DFT results

formula; space group; theory; remark; formation energy referenced to the Immm phases of NbPd2 and NbCo2 [meV atom⁻¹]
NbCoPd; #44; DFT (LDA); doubtful: it includes the strain energy of another functional's geometry; 56.66
Nb2Co3Pd; #5; PBEsol+SOC; doubtful: the cell and its end members may not have kept one structure; 65.89